## Sc2Hf3NbN6 (C2/m, no. 12)
DFT-r2SCAN results
n(Sc 3d) per atom summed over filled states: 1.6
occupied Sc 3d band center relative to the Fermi level: -4.29 eV
n(Hf 5d) per atom summed over filled states: 2.3
occupied Hf 5d band center relative to the Fermi level: -4.92 eV
n(Nb 4d) per atom summed over filled states: 3.7
occupied Nb 4d band center relative to the Fermi level: -3.28 eV

## KSmSiSe4 (P21, no. 4)
r2SCAN+rVV10 results
cell volume per atom: 27.9 Å³ per atom

## CrPd4Pt3 (Immm, no. 71)
DFT-r2SCAN results
Cr-projected spin moment magnitude from a calculation with spin-orbit coupling: 3.12 μ_B

## FeSiP3O11 (R-3c, no. 167)
r2SCAN+U results
n(O 2p) per atom summed over filled states: 5.1
occupied O 2p band centre relative to the VBM: -3.04 eV

## Mg6Sn5Bi (Immm, no. 71)
DFT-r2SCAN results
unscreened Drude plasma frequency ħω_p: 8.60 eV
minimum Drude plasma frequency over polarization directions: 6.86 eV
lowest plasmon energy: 12.81 eV
−ε_1/ε_2 at 633 nm: 0.68
α_s (opaque sample): 20 %
visible transmittance T_vis at a film thickness of 10 nm: 21 %

## Ta4MoCr (P4/mmm, no. 123)
DFT-r2SCAN results
optical reflectivity R at 450 nm: 56 %
optical reflectivity R at 550 nm: 53 %
optical reflectivity R at 633 nm: 55 %
optical reflectivity R at 650 nm: 55 %

## Hf3Co2Si3 (Cmcm, no. 63)
DFT-r2SCAN results
V_zz(Co): 3.22 ×10²¹ V/m²
asymmetry parameter of the electric field gradient at Co: 0.79
unsigned quadrupole coupling constant (QCC) of Co: 32.7 MHz
max. NQR freq. (Co): 6.54 MHz

## RbPuTe2 (R-3m, no. 166)
r2SCAN+rVV10 results
μ_0M_s: 0.38 T

## RuZnP (Pnma, no. 62)
DFT-r2SCAN results
cell volume per atom: 14.0 Å³ per atom

## Hf4InC2S (P-6m2)
DFT-r2SCAN results
mean Bader effective charge Q_B of Hf: 1.74 e
mean Bader effective charge Q_B of In: -0.93 e
mean Bader effective charge Q_B of C: -2.30 e
mean Bader effective charge Q_B of S: -1.42 e

## BaSr2CrF8 (P-1, no. 2)
r2SCAN+U results
energy above the ground-state hull: 80 meV atom⁻¹
density: 4.34 g/cc

## KHgP3O9 (P212121)
DFT-r2SCAN results
calculated min. direct gap (incl. SOC): 3.76 eV